First-principles data

La2Bi2Ti3O12 (space group Fmm2) | DFT-r2SCAN | band center of the strongest IR absorption 222 cm^-1 | integrated molar absorption coefficient of the strongest IR band 3814 km/mol | ΣI_IR 30401 km/mol | highest infrared-active longitudinal optical mode frequency 845 cm^-1
β-BiB₃O₆ | DFT-r2SCAN | band center of the strongest IR absorption 1355 cm^-1 | integrated molar absorption coefficient of the strongest IR band 1330 km/mol | ΣI_IR 10347 km/mol | highest infrared-active longitudinal optical mode frequency 1453 cm^-1
Zn₂MnSbO₆ (space group P1) | r2SCAN+U and HSE06 | band center of the strongest IR absorption 606 cm^-1 | integrated molar absorption coefficient of the strongest IR band 964 km/mol | ΣI_IR 7656 km/mol | highest infrared-active longitudinal optical mode frequency 754 cm^-1
GeTaF₇ (space group P2₁) | r2SCAN+rVV10 and r2SCAN | band center of the strongest IR absorption 465 cm^-1 | integrated molar absorption coefficient of the strongest IR band 454 km/mol | ΣI_IR 3493 km/mol | highest infrared-active longitudinal optical mode frequency 708 cm^-1
Li₄(OH)₃Br (space group P2₁/m) | DFT-r2SCAN | band center of the strongest IR absorption 446 cm^-1 | integrated molar absorption coefficient of the strongest IR band 734 km/mol | ΣI_IR 3799 km/mol | highest infrared-active longitudinal optical mode frequency 3783 cm^-1
La₂Ti₃O₉ (space group P1̄) | DFT-r2SCAN | band center of the strongest IR absorption 581 cm^-1 | integrated molar absorption coefficient of the strongest IR band 2288 km/mol | ΣI_IR 17786 km/mol | highest infrared-active longitudinal optical mode frequency 871 cm^-1
W₃MoSe₄S₄ (space group P3m1) | r2SCAN+rVV10 and r2SCAN | band center of the strongest IR absorption 293 cm^-1 | integrated molar absorption coefficient of the strongest IR band 94.5 km/mol | ΣI_IR 151 km/mol | highest infrared-active longitudinal optical mode frequency 431 cm^-1
NiSeO4 (space group Cmcm) | r2SCAN+U and HSE06 | band center of the strongest IR absorption 746 cm^-1 | integrated molar absorption coefficient of the strongest IR band 815 km/mol | ΣI_IR 2839 km/mol | highest infrared-active longitudinal optical mode frequency 955 cm^-1
Ba₂(C₃O₃N₃)(OCN) (space group P1̄) | DFT-r2SCAN | band center of the strongest IR absorption 1429 cm^-1 | integrated molar absorption coefficient of the strongest IR band 2328 km/mol | ΣI_IR 9804 km/mol | highest infrared-active longitudinal optical mode frequency 2267 cm^-1
Pb₂GeS₄ (space group P2₁/c) | r2SCAN+rVV10 and r2SCAN | band center of the strongest IR absorption 380 cm^-1 | integrated molar absorption coefficient of the strongest IR band 289 km/mol | ΣI_IR 3173 km/mol | highest infrared-active longitudinal optical mode frequency 419 cm^-1
CuMgP₂O₇ (space group P1̄) | r2SCAN and HSE06 | band center of the strongest IR absorption 1144 cm^-1 | integrated molar absorption coefficient of the strongest IR band 1612 km/mol | ΣI_IR 8165 km/mol | highest infrared-active longitudinal optical mode frequency 1266 cm^-1
ZnGa₂S₄ (space group P4̄2m) | DFT-r2SCAN | band center of the strongest IR absorption 314 cm^-1 | integrated molar absorption coefficient of the strongest IR band 921 km/mol | ΣI_IR 2107 km/mol | highest infrared-active longitudinal optical mode frequency 392 cm^-1
Mn₂SnF₈ (space group C2/m) | r2SCAN+U and HSE06 | band center of the strongest IR absorption 522 cm^-1 | integrated molar absorption coefficient of the strongest IR band 476 km/mol | ΣI_IR 2705 km/mol | highest infrared-active longitudinal optical mode frequency 660 cm^-1
CaFe₂F₁₀ (space group Pc) | r2SCAN+U and HSE06 | band center of the strongest IR absorption 621 cm^-1 | integrated molar absorption coefficient of the strongest IR band 527 km/mol | ΣI_IR 4126 km/mol | highest infrared-active longitudinal optical mode frequency 764 cm^-1
Nd₃TaO₇ (space group C222₁) | DFT-r2SCAN | band center of the strongest IR absorption 287 cm^-1 | integrated molar absorption coefficient of the strongest IR band 1577 km/mol | ΣI_IR 12466 km/mol | highest infrared-active longitudinal optical mode frequency 843 cm^-1
Ca₂MgMnSe₄ (space group P2/m) | r2SCAN and PBEsol+U | band center of the strongest IR absorption 177 cm^-1 | integrated molar absorption coefficient of the strongest IR band 726 km/mol | ΣI_IR 2790 km/mol | highest infrared-active longitudinal optical mode frequency 285 cm^-1